First-principles data

Q: What does r2SCAN give for PtPd6 (C2/m)?
A: The cell volume per atom is 15.0 Å³ per atom.

Q: What does r2SCAN give for CdNi5P (P4/mmm) (in the unit cell of Ni5InP)?
A: The bulk elastic modulus is 179 GPa.

Q: What does optB88-vdW give for 1T-NbSe2 (P-3m1) (+1.2% uniaxial strain along [11-20])?
A: The mean density of states in a window of roughly ±0.2 eV centred on EF is 0.655 states/eV per atom, the mean magnitude of the group velocity on the Fermi surface is 4.177 10⁵ m/s, the strain energy is 1.199 meV per atom and the σ_uniaxial (tensile > 0) is 1.281 GPa.

Task: estimate the PET-OMat-S (machine-learned potential) result for RhNiAl3 (P3m1) (remark: without LO-TO splitting).
Answer: highest-frequency Γ mode without LO–TO splitting 360 cm^-1

Q: What does LDA give for BiCuSr (P4/nmm)?
A: The E_f is -0.51 eV/atom.

Q: What does BEEF-vdW give for SnCdPb2S4 (P4mm) (+1% equibiaxial strain in (001)) (remark: doubtful: the gap is so narrow that the bands may be crossed or inverted)?
A: The calculated band gap is 0.03 eV.

Task: estimate the r2SCAN result for BiNa2Cs (R-3m).
Answer: C13 1.55 GPa, C33 11.16 GPa, C44 4.89 GPa, Poisson's ratio (Hill) 0.183, longitudinal wave velocity of the polycrystalline aggregate 2.335 km s⁻¹ and transverse sound velocity vt of the polycrystalline aggregate 1.454 km s⁻¹

Q: What does PBEsol give for Ba2Zn7Cd (P-4m2) (-2% uniaxial strain along [110])?
A: The cell volume per atom is 21.8 Å³ per atom.

Q: What does PBEsol give for PbCdS2 (R-3m) (at 1.5 GPa)?
A: The cell volume per atom is 22.0 Å³ per atom.

Q: What does HSE06 give for NbS (P-6m2) (-0.75% strain applied along the [1-100] axis)?
A: The calculated band gap is 0.00 eV.

Q: What does PBEsol give for Bi2Sr2O2Se3 (C2/m) ((001) biaxial strain, ε∥ = +3%, ε⊥ = 0)?
A: The strain energy is 12.79 meV per atom and the average in-plane normal stress (+ tensile, − compressive) is 2.687 GPa.

Q: What does MACE-MPA-0 (machine-learned potential) give for ZrGeSi2O8 (Pm)?
A: The G_Hill is 136.3 GPa, the Young's modulus (Voigt–Reuss–Hill average) is 341.7 GPa, the Poisson's ratio (Hill) is 0.253, the longitudinal wave velocity of the polycrystalline aggregate is 9.098 km s⁻¹, the transverse sound velocity vt of the polycrystalline aggregate is 5.230 km s⁻¹ and the Debye temperature from elastic constants is 812.0 K.